DFT results

Compound & Space group & experimental value & Theory & Shear modulus G [GPa] & E [GPa] \\
\hline
Ag$_{3}$Ba$_{3}$Zn & #12 & - & r²SCAN & 11 & 29 \\
TbZrPt6 & Fm-3m & - & r²SCAN & 93 & 244 \\
GaS$_{3}$Sc$_{4}$ & #139 & - & r²SCAN & 63 & 154 \\
Be2SiO4 & R-3 & shear modulus 98.9 GPa (phenacite, single crystal, 298 K, isotropic average) & r²SCAN & 104 & 264 \\
Hg$_{4}$S$_{3}$Se & #215 & - & r²SCAN & 14 & 38 \\
ZrFe4Al8 & I4/mmm & - & r²SCAN & 95 & 229 \\
As$_{5}$Li$_{11}$Ti & #8 & - & r²SCAN & 30 & 70 \\
W2B & I4/m & - & r²SCAN & 174 & 447 \\
Fe$_{3}$GaSi$_{2}$ & #191 & - & r²SCAN & 97 & 240 \\
MgPt$_{2}$Zn$_{4}$ & #136 & - & r²SCAN & 23 & 64 \\
Pd$_{2}$SbTe & #187 & - & r2SCAN+rVV10 & 30 & 82 \\
BiCaTl$_{2}$ & #123 & - & r2SCAN+rVV10 & 15 & 41 \\
InN & #216 & - & r²SCAN & 55 & 145 \\
K$_{4}$Fe(P$_{3}$O$_{9}$)$_{2}$·4H$_{2}$O & #2 & - & r2SCAN+U & 15 & 38 \\
CoP$_{2}$ & #14 & - & r²SCAN & 138 & 328 \\
Ga$_{2}$LuPd & #63 & - & r²SCAN & 57 & 147 \\
CoZn$_{3}$ & #139 & - & r²SCAN & 57 & 149 \\
PbSSc$_{3}$ & #62 & - & r²SCAN & 41 & 105 \\
CGaTa$_{3}$ & #63 & - & r²SCAN & 105 & 274 \\
OTe$_{3}$Zn$_{4}$ & #215 & - & r²SCAN & 23 & 62 \\
Mo$_{4}$Nb & #166 & - & r²SCAN & 112 & 293 \\
C$_{2}$TiV & #166 & - & GGA-PBEsol & 218 & 525 \\
O$_{7}$Rb$_{2}$Tl$_{4}$ & #162 & - & r2SCAN+rVV10 & 27 & 72 \\
pseudobrookite-type CoO$_{5}$Ti$_{2}$ & - & - & r2SCAN+U & 70 & 188 \\